Computed values

Formula & Space group & Theory & Result \\
\hline
tetragonal Al$_{4}$Ga$_{3}$AgCa$_{2}$ & P$\bar{4}$m2, no. 115 & r2SCAN & 3d-projected local density of states at the Fermi level per eV per calcium atom 0.23; 4d-projected local density of states at the Fermi level per eV per silver atom 0.052; 4s-projected local density of states at the Fermi level per eV per gallium atom 0.014; 4p-projected local density of states at the Fermi level per eV per gallium atom 0.18; 3p-projected local density of states at the Fermi level per eV per aluminum atom 0.17 \\
cubic Au$_{3}$Cu$_{4}$YO$_{12}$ & Im$\bar{3}$, no. 204 & r2SCAN & shortest Cu–O distance 1.97 Å; shortest Au–O distance 2.00 Å; shortest Y–O distance 2.54 Å \\
orthorhombic AgSc$_{2}$Si$_{3}$ & Fmmm, no. 69 & r2SCAN & Ag-site V$_{zz}$ 3.87 ×10²¹ V/m²; silver electric field gradient (EFG) asymmetry parameter 0.28 \\
monoclinic C$_{4}$HBr$_{2}$NO$_{2}$ & P2$_{1}$/c, no. 14 & r2SCAN+rVV10 & mean Bader atomic volume of carbon 7.5 Å3; mean Bader atomic volume of hydrogen 2.5 Å3; mean Bader atomic volume of oxygen 17.6 Å3; mean Bader atomic volume of nitrogen 14.2 Å3; mean Bader atomic volume of bromine 33.8 Å3 \\
rhombohedral IrNi$_{2}$Sr & R$\bar{3}$m, no. 166 & r2SCAN & bare Drude plasma energy 3.47 eV; minimum principal-axis bare plasma energy ħω_p,min 1.65 eV; lowest plasmon energy 7.50 eV; plasmonic FOM (−Re ε/Im ε) at 633 nm 0.26; solar absorptance of an opaque sample 46 %; visible light transmission (VLT) through a 10 nm film 26 % \\
tetragonal BiNd$_{2}$O$_{2}$ & I4/mmm, no. 139 & r2SCAN & volume-normalized absorption cross section of a small nanosphere in water (400–700 nm) 17 μm²/μm³; volume-normalized absorption cross section of a small nanosphere in water (700–1350 nm) 15 μm²/μm³ \\
monoclinic Mn$_{3}$CrSc$_{2}$ & C2, no. 5 & r2SCAN & modulus of rigidity 47.7 GPa; Young's modulus of elasticity 114 GPa; Poisson's ratio 0.20; density 4.83 g/cm³; incompressibility K 63.1 GPa; universal elastic anisotropy index 0.25 \\
orthorhombic Sn$_{2}$GaInSr$_{3}$ & Imm2, no. 44 & r2SCAN & n(Ga 4p) per atom summed over filled states 2.6; barycentre of the filled part of the Ga 4p band referenced to the Fermi energy -2.55 eV; n(Sn 5s) per atom summed over filled states 1.5; barycentre of the filled part of the Sn 5s band referenced to the Fermi energy -7.31 eV; n(Sn 5p) per atom summed over filled states 3.6; barycentre of the filled part of the Sn 5p band referenced to the Fermi energy -1.91 eV \\
Ni2In-type CaF$_{2}$ & - & r2SCAN & Ca-site V$_{zz}$ 5.85 ×10²¹ V/m²; calcium electric field gradient (EFG) asymmetry parameter 0.00; size of the Ca NMR quadrupolar coupling C$_{Q}$ 5.77 MHz; Ca NQR frequency ν$_{NQR}$ (highest line) 1.24 MHz \\
orthorhombic FeMgGeO$_{4}$ & Imma, no. 74 & r2SCAN+U & conduction-band effective mass 0.41 mₑ \\
trigonal AgTl$_{2}$Cs$_{3}$Br$_{9}$ & P$\bar{3}$m1, no. 164 & r2SCAN+rVV10 & N(E$_{F}$) with SOC 0.09 per eV per atom \\
hexagonal SnRh$_{2}$Ba & P6$_{3}$/mmc, no. 194 & r2SCAN & n(Sn 5p) per atom summed over filled states 2.9; barycentre of the filled part of the Sn 5p band referenced to the Fermi energy -2.88 eV \\